antiperovskite CTi3Tl(100) slab by RPBE → DFT (RPBE) adsorption energy for H* -0.67 eV, *OH adsorption energy ΔE from RPBE -1.816 eV, E_ads(H) − E_ads(OH) (RPBE) 1.14 eV
orthorhombic Cu2Fe3Mn3(112) slab (Pmmm), slab: large by RPBE → DFT (RPBE) adsorption energy for H* -0.69 eV
Pt2ZnAl (Fm-3m), (110) surface, slab: large by RPBE → DFT (RPBE) adsorption energy for H* -0.09 eV, *CO adsorption energy ΔE from RPBE -0.703 eV, E_ads(H) − E_ads(CO) (RPBE) 0.61 eV
L12 FePd3(111) slab (Pm-3m) by RPBE → DFT (RPBE) adsorption energy for H* -0.31 eV, DFT (RPBE) adsorption energy for S* -1.239 eV, RPBE adsorption energy difference E_ads(H) − E_ads(S) 0.93 eV
cubic Pd7Te(111) slab (Fm-3m) by RPBE → DFT (RPBE) adsorption energy for H* -0.43 eV, *CO adsorption energy ΔE from RPBE -1.555 eV, E_ads(H) − E_ads(CO) (RPBE) 1.13 eV
Dy2Cu3Ga (Cm), (20-1) surface by RPBE → DFT (RPBE) adsorption energy for H* -0.57 eV, DFT (RPBE) adsorption energy for O* -2.15 eV, RPBE adsorption energy difference E_ads(H) − E_ads(O) 1.58 eV
tetragonal Cu2LuSi2(103) slab (I4/mmm) by RPBE → DFT (RPBE) adsorption energy for H* -0.112 eV
rhombohedral ordered LaTe0.75S0.25(01-18) slab (R-3m) by RPBE → DFT (RPBE) adsorption energy for H* -0.23 eV
monoclinic Nb5S2Se2(001) slab (C2/m) by RPBE → DFT (RPBE) adsorption energy for H* -0.03 eV
tetragonal HfPt6Sn(001) slab (P4/mmm) by RPBE → DFT (RPBE) adsorption energy for H* -0.44 eV, DFT (RPBE) adsorption energy for S* -1.90 eV, RPBE adsorption energy difference E_ads(H) − E_ads(S) 1.46 eV
DyPdIn5 (P4/mmm), (112) surface by RPBE → DFT (RPBE) adsorption energy for H* 0.17 eV
orthorhombic Ge2IrNi(101) slab (Pmn21) by RPBE → DFT (RPBE) adsorption energy for H* -0.26 eV, DFT (RPBE) adsorption energy for S* -0.91 eV, RPBE adsorption energy difference E_ads(H) − E_ads(S) 0.65 eV
cubic MgNb3Ru4(110) slab (Im-3m), slab: large by RPBE → DFT (RPBE) adsorption energy for H* -0.69 eV, DFT (RPBE) adsorption energy for N* -1.66 eV, RPBE adsorption energy difference E_ads(H) − E_ads(N) 0.979 eV
cubic CoSb3(100) slab (Im-3) by RPBE → DFT (RPBE) adsorption energy for H* -0.08 eV, *OH adsorption energy ΔE from RPBE 0.13 eV, E_ads(H) − E_ads(OH) (RPBE) -0.21 eV
Sr4Ni3O9 (P321), (01-12) surface by RPBE → DFT (RPBE) adsorption energy for H* -1.80 eV, DFT (RPBE) adsorption energy for S* -0.42 eV, RPBE adsorption energy difference E_ads(H) − E_ads(S) -1.38 eV
hexagonal Co3Si(10-10) slab (P63/mmc) by RPBE → DFT (RPBE) adsorption energy for H* -0.341 eV, *CO adsorption energy ΔE from RPBE -1.38 eV, E_ads(H) − E_ads(CO) (RPBE) 1.04 eV
hexagonal CoGaZr(11-21) slab (P-62m) by RPBE → DFT (RPBE) adsorption energy for H* -0.79 eV, *NH adsorption energy ΔE from RPBE -0.89 eV, E_ads(H) − E_ads(NH) (RPBE) 0.10 eV
BaSn3 (P63/mmc), (10-10) surface by RPBE → DFT (RPBE) adsorption energy for H* 0.49 eV, *OH adsorption energy ΔE from RPBE -0.45 eV, E_ads(H) − E_ads(OH) (RPBE) 0.94 eV
Co2Ir3 (R-3m), (0001) surface, slab: large by RPBE → DFT (RPBE) adsorption energy for H* -0.202 eV
tetragonal Cu2Ge2Ho(100) slab (I4/mmm), slab: large by RPBE → DFT (RPBE) adsorption energy for H* -0.599 eV
monoclinic HfN4Sc4(001) slab (C2/m), slab: large by RPBE → DFT (RPBE) adsorption energy for H* -1.21 eV
orthorhombic Ru3Sc2W(010) slab (Cmmm) by RPBE → DFT (RPBE) adsorption energy for H* -0.95 eV, *CO adsorption energy ΔE from RPBE -2.235 eV, E_ads(H) − E_ads(CO) (RPBE) 1.29 eV
hexagonal GeN3Ti4(10-10) slab (P63/mmc) by RPBE → DFT (RPBE) adsorption energy for H* 0.08 eV, DFT (RPBE) adsorption energy for N* -0.58 eV, RPBE adsorption energy difference E_ads(H) − E_ads(N) 0.662 eV
orthorhombic GaGeTi (Cmcm) by RPBE (remark: −0.06 eV on another face) → DFT (RPBE) adsorption energy for H* 0.384 eV